Computed values

Task: estimate the RPBE//rev-vdW-DF2 result for the reaction MoCp2Cl2* + O* → MoCpCl2* + cyclo[CH(O)CHCHCHCH]* on Mo(110) (remark: the barrier may be far too high, as the path may not begin at the reactant's lowest pose; only an estimate, as no saddle converged; further bonds break past the saddle).
Answer: barrier height from the separately adsorbed reactants 0.76 eV

Q: What does RPBE//rev-vdW-DF2 give for the reaction Ru(acac)* + O* → Ru* + CH3C(O)2CHC(CH3)O* on Ru(0001) (acac: acetylacetonate) (remark: the saddle is only one stage's, and another may be higher; DFT didn't follow the whole path)?
A: The barrier height from the separately adsorbed reactants is 2.29 eV.